Simulation summary

## ordered Hf₀.₂Zr₀.₈N [R3̄m, No. 166]
r2SCAN meta-GGA results
near-Fermi-level density of states (DOS, window half-width ≈ 0.2 eV): 0.335 states/eV per atom

## cubic Laves phase NaAu₂, 2.5 GPa
DFT (PBE) results
near-Fermi-level density of states (DOS, window half-width ≈ 0.2 eV): 0.229 states/eV per atom

## Na [P63/mmc]
DFT (PBEsol) results
near-Fermi-level density of states (DOS, window half-width ≈ 0.2 eV): 0.467 states/eV per atom
Fermi velocity averaged over the Fermi surface: 10.52 10⁵ m/s
ħω_p (directional average): 6.042 eV
in-plane Drude plasma frequency: 6.039 eV
Drude plasma energy ħω_p along the c axis: 6.046 eV
⟨ρλ⟩ (orientational average): 13.92 10⁻¹⁶ Ω m²
measured: Na (Im-3m): plasma energy 5.91 eV (from optical plasma edge, core polarisation neglected); Na (bcc, Im-3m): plasma energy 5.71 eV (optical)

## MnRuAs [P6̄2m, No. 189], (0001) biaxial strain, ε = -1%
DFT (PBE) results
near-Fermi-level density of states (DOS, window half-width ≈ 0.2 eV): 0.471 states/eV per atom
spin polarization near EF: -24.36 %
largest local magnetic moment (spin contribution): 3.553 μ_B
strain energy: 2.650 meV/atom
mean in-plane stress σ∥ (positive = tensile): -2.823 GPa

## MgYGa [P6̄2m, No. 189]
PBEsol+U results
remark: doubtful
near-Fermi-level density of states (DOS, window half-width ≈ 0.2 eV): 0.203 states/eV per atom

## VMoC₂ [P4/mmm, No. 123]
optB88-vdW results
near-Fermi-level density of states (DOS, window half-width ≈ 0.2 eV): 0.581 states/eV per atom
Fermi velocity averaged over the Fermi surface: 5.199 10⁵ m/s

## TiSTe, two-dimensional crystal, uniaxially strained in-plane by -1.5%, normal to a shortest lattice vector
rSCAN results
near-Fermi-level density of states (DOS, window half-width ≈ 0.2 eV): 0.276 states/eV per atom

## ordered Ta₀.₅Nb₀.₅NiAl₂ [Cm, No. 8], 7.5 GPa
LAK results
near-Fermi-level density of states (DOS, window half-width ≈ 0.2 eV): 0.703 states/eV per atom

## LiRhPtBi [F4̄3m, No. 216]
r2SCAN+rVV10 results
near-Fermi-level density of states (DOS, window half-width ≈ 0.2 eV): 0.875 states/eV per atom
Fermi velocity averaged over the Fermi surface: 2.993 10⁵ m/s

## In₂GaSe₂S₂ [P3m1, No. 156], 2 GPa
DFT-LDA results
near-Fermi-level density of states (DOS, window half-width ≈ 0.2 eV): 0.431 states/eV per atom

## L12 NbZn₃ [Pm3̄m, No. 221]
DFT (PBE) results
near-Fermi-level density of states (DOS, window half-width ≈ 0.2 eV): 0.359 states/eV per atom
Fermi velocity averaged over the Fermi surface: 5.361 10⁵ m/s
isotropic shear modulus μ (Hill approximation): 72.79 GPa
Young's modulus E in the Hill approximation: 182.3 GPa
C11: 193.9 GPa
C12: 87.22 GPa

## AlCNi₃ [Pm3̄m, No. 221], (001) biaxial strain, ε = -1.5%
DFT-LDA results
near-Fermi-level density of states (DOS, window half-width ≈ 0.2 eV): 0.382 states/eV per atom
strain energy: 7.599 meV/atom
mean in-plane stress σ∥ (positive = tensile): -8.362 GPa

## TaSTe [P6̄m2, No. 187]
DFT (PBEsol) results
near-Fermi-level density of states (DOS, window half-width ≈ 0.2 eV): 1.144 states/eV per atom

## ordered In₀.₅Ga₀.₅As [R3̄m, No. 166]
DFT (PBEsol) results
near-Fermi-level density of states (DOS, window half-width ≈ 0.2 eV): 0.541 states/eV per atom
Fermi velocity averaged over the Fermi surface: 8.021 10⁵ m/s

## Mg₂Co₃Cu₃C₂ [P4̄m2, No. 115], 5 GPa
r2SCAN meta-GGA results
near-Fermi-level density of states (DOS, window half-width ≈ 0.2 eV): 0.529 states/eV per atom

## LaNiLi [P6̄2m, No. 189], [0001] axis strained uniaxially by -2.4%
PBE+SOC results
near-Fermi-level density of states (DOS, window half-width ≈ 0.2 eV): 0.630 states/eV per atom

## Cd₃SeTe₂ [C2, No. 5], (001) biaxial strain, ε = +3%
DFT (PBEsol) results
near-Fermi-level density of states (DOS, window half-width ≈ 0.2 eV): 0.016 states/eV per atom
strain energy: 8.638 meV/atom
mean in-plane stress σ∥ (positive = tensile): 1.589 GPa

## ordered Ta₀.₅Nb₀.₅C [R3̄m, No. 166], +3.6% biaxial strain in (0001), no Poisson relaxation
PBEsol+SOC results
near-Fermi-level density of states (DOS, window half-width ≈ 0.2 eV): 0.382 states/eV per atom
Fermi velocity averaged over the Fermi surface: 6.693 10⁵ m/s

## KCu3MnS4 [P-43m], +1.5% biaxial strain in the (001) plane
PW91 results
near-Fermi-level density of states (DOS, window half-width ≈ 0.2 eV): 0.579 states/eV per atom
spin polarization near EF: 99.99 %
largest local magnetic moment (spin contribution): 2.571 μ_B

## fluorite-type ScH2 [Fm-3m]
TPSS results
near-Fermi-level density of states (DOS, window half-width ≈ 0.2 eV): 0.230 states/eV per atom
Fermi velocity averaged over the Fermi surface: 5.755 10⁵ m/s

## ordered PtGe₀.₅Si₀.₅ [Pmn2₁, No. 31], 20 GPa
TPSS results
near-Fermi-level density of states (DOS, window half-width ≈ 0.2 eV): 0.215 states/eV per atom

## Pb₃Si [R3m, No. 160]
DFT-LDA results
near-Fermi-level density of states (DOS, window half-width ≈ 0.2 eV): 0.301 states/eV per atom

## Hf₂PdH₂ [I4/mmm, No. 139], (001) biaxial strain, ε = +3%
DFT-LDA results
near-Fermi-level density of states (DOS, window half-width ≈ 0.2 eV): 0.680 states/eV per atom

## titanium diselenide (TiSe₂), two-dimensional crystal, under an in-plane biaxial strain of +1.5%
vdW-DF-cx results
near-Fermi-level density of states (DOS, window half-width ≈ 0.2 eV): 0.215 states/eV per atom
strain energy: 3.953 meV/atom
average in-plane stress (tensile positive): 1.203 N/m